Calculated properties

compound	symmetry	functional	remark	Bethe–Salpeter C 1s photoabsorption cross section at the lowest-energy peak [Mb]
rhombohedral Al4C3	R-3m	the Bethe-Salpeter equation for an X-ray absorption spectrum (on r2SCAN's bands)	at one of C's 2 sites	2.17